DFT results

Calculations on La2CeSn3Bi6 (C2/m) with DFT-r2SCAN yield a density of electronic states g(E) within roughly 0.4 eV on either side of the Fermi level of 0.915 states/eV per atom, an arithmetic mean of the Voigt and Reuss shear moduli of 14.09 GPa, a modulus of elasticity (Hill average) of 38.98 GPa, a Γ-point frequency of the computational cell's topmost phonon branch of 113.7 cm^-1, a ΔE_mix vs. P4/mmm LaSnBi2 and P4/mmm CeSnBi2 of -2.073 meV atom⁻¹ and a Poisson's ratio (Hill) of 0.384.
Calculations on a neutral aluminum-on-gallium antisite (Al_{Ga}) (site 1 of 2) in Al3Ga2In3N8 (#35) (pure-element reservoirs, 32-atom supercell) with MACE-MPA-0 (machine-learned potential) yield an E_form of -1.83 eV.
With DFT-PBEsol, we obtain for AlAs2In2P (#119) an enthalpy of formation of -0.27 eV per atom.
Calculations on sodium at the magnesium position (Na_{Mg}) in GeMgO3 ilmenite (on 1 of 8 sublattice sites) with DFT-PBEsol yield a total spin moment per cell of 1 Bohr magnetons and a highest spin moment of any atom of 0.089 Bohr magnetons.
With DFT-HSE06, we obtain for Pb6SSe3Te2 (#99) a computed widest gap in the density of states around E_F of 0.848 eV and a computed ε(lowest unoccupied) − ε(highest occupied) of 0.848 eV.
Calculations on silicon at the indium position (Si_{In}) in Ag2In2SeTe3 (#5) (on 1 of 8 sublattice sites) with DFT-r2SCAN yield a lattice parameter a of 14.02 Å, a unit-cell edge length b of 6.429 Å, a c-axis lattice parameter of 6.402 Å, an avg. dopant–NN distance (4 neighbors) of 2.599 Å and a lattice volume change on a per-atom basis of -1.016 %.
With DFT-HSE06, we obtain for arsenic at the germanium position (As_{Ge}) in GeNiPd (#129) (on 1 of 8 sublattice sites) a density of electronic states g(E) within roughly 0.4 eV on either side of the Fermi level of 0.227 states/eV per atom.
Calculations on the (001) surface of Sc4TiO4Se4 (C2/m) (16.2 Å film) with HSEsol yield a vacuum work function of 5.23 eV.
Calculations on a neutral chromium-on-niobium antisite (Cr_{Nb}) (next to 5 N) in CCr4N3Nb4 (#38) (24-site supercell) with DFT-r2SCAN (remark: doubtful: the cells may be in different spin or electronic states, so their differences needn't come from the stated change) yield a density of electronic states g(E) within roughly 0.4 eV on either side of the Fermi level of 0.368 states/eV per atom.
With r2SCAN+D3(BJ), we obtain for HfS8TaV2 (#10) a total magnetic moment per atom of 0.24 μ_B/atom.
Calculations on a neutral barium self-interstitial (Ba_{i}) in BaPdSr3 (#107) (25-site supercell) with DFT-r2SCAN yield a density of electronic states g(E) within roughly 0.4 eV on either side of the Fermi level of 0.828 states/eV per atom.
Calculations on Ba4Ca2Sr3(010) (#12) (t_film = 6.7 Å) with DFT-HSE06 yield a vacuum work function of 2.41 eV.
With DFT-PBEsol, we obtain for AsRhTe (#14) a bulk elastic modulus of 130 GPa.
Calculations on a (110) thin film of CrIr4 (film thickness ~8 Å, {210}-oriented with respect to the parent cubic axes, Au in place of the outermost Ir) with PBEsol+DMFT yield a max. long-lived d moment (PM state) of 1.738 Bohr magnetons, a largest instantaneous d-shell magnetic moment of 2.644 Bohr magnetons and a quasiparticle mass enhancement factor m*/m_b of 1.980.
Calculations on Sn substituting for Sb in Ca3SbBr3 (Pm-3m) (1 in 4) with DFT (LDA) (remark: doubtful: the moment doesn't fit the electron count, so bands are partly filled on this k-mesh) yield a total spin moment per cell of 0.778 Bohr magnetons and a highest spin moment of any atom of 0.130 Bohr magnetons.
Calculations on a neutral vacancy on the arsenic sublattice (V_{As}) (4-fold site) in As2BaPt2 (#139) (30-site supercell) with DFT-HSE06 yield a density of electronic states g(E) within roughly 0.4 eV on either side of the Fermi level of 0.285 states/eV per atom.
With DFT-PBEsol, we obtain for Hg substituting for Ga in YCoGa (P31m) (1 in 9) (remark: doubtful: the cells may differ in a second way, such as a distortion that only some of them made, so their differences needn't come from the stated change) a density of electronic states g(E) within roughly 0.4 eV on either side of the Fermi level of 0.851 states/eV per atom.
With RPA@r2SCAN, we obtain for AsCaP (#6) (remark: doubtful: the cells may differ in a second way, such as a distortion that only some of them made, so their differences needn't come from the stated change) a ΔE_mix vs. P21/m CaAs2 and P21/m CaP2 of 21.3 meV atom⁻¹.
With DFT-HSE06, we obtain for silicon at the antimony position (Si_{Sb}) in AgAu5Sb (#123) (on 1 of 4 sublattice sites) (remark: doubtful) a density of electronic states g(E) within roughly 0.4 eV on either side of the Fermi level of 0.270 states/eV per atom.
With PET-OMat-S+D3(BJ) (machine-learned potential), we obtain for BaAgBiTe3 (P21/m) a bulk elastic modulus of 32 GPa.
With DFT-r2SCAN, we obtain for Pb substituting for Sn in a sheet of Sn2HfF8 (1 in 8) (remark: doubtful) a conduction band minimum below the vacuum level of 1.38 eV.
With DFT (LDA), we obtain for S substituting for Br in Rb2SeBr4 (I4/mmm) (1 in 16) a computed ε(lowest unoccupied) − ε(highest occupied) of 0.244 eV.
Calculations on C2NiSc(100) (#129) (t_film = 5.0 Å) with SG4 yield a density of electronic states g(E) within roughly 0.2 eV on either side of the Fermi level of 0.502 states/eV per atom.
With DFT-r2SCAN, we obtain for silver at the palladium position (Ag_{Pd}) in Al3BaPd2 (#191) (on 1 of 12 sublattice sites) a ΔE_sub of 1.10 eV.
With DFT (LDA), we obtain for the (11-20) surface of MgCd3SeTe3 (P3m1) (11.3 Å film) a conduction band minimum below the vacuum level of 4.10 eV.
Calculations on a neutral barium-on-lanthanum antisite (Ba_{La}) in BaLa2O6Ru (#148) (40-site supercell) with DFT-HSE06 yield a computed ε(lowest unoccupied) − ε(highest occupied) of 1.441 eV, a total spin moment per cell of 9 Bohr magnetons and a highest spin moment of any atom of 1.900 Bohr magnetons.
Calculations on Ba2Cl6Sr(100) (#71) (t_film = 10.1 Å) with r2SCAN+SOC yield a surface energy of 0.29 J/m^2.
With AM05+U, we obtain for tantalum at the zirconium position (Ta_{Zr}) in La2O6SrZr (#146) (on 1 of 4 sublattice sites) a total spin moment per cell of 0.999 Bohr magnetons and a highest spin moment of any atom of 0.428 Bohr magnetons.
Calculations on AgAl5Co4(110) (#123) (t_film = 4.0 Å) with DFT (LDA) (remark: doubtful: it includes the strain energy of another functional's geometry) yield a surface energy of 2.32 J/m^2.
Calculations on a neutral Ba vacancy (10-fold site) in Ba2As (Pnma) (24-atom cell) with DFT-PBEsol yield a density of electronic states g(E) within roughly 0.4 eV on either side of the Fermi level of 0.797 states/eV per atom.
Calculations on Au4In3Sn3 (#156) with PET-OMat-S (machine-learned potential) yield a bulk elastic modulus of 61 GPa.
Calculations on AsS2Sb2 (#12) with r2SCAN+D3(BJ) yield an enthalpy of formation of -0.26 eV per atom.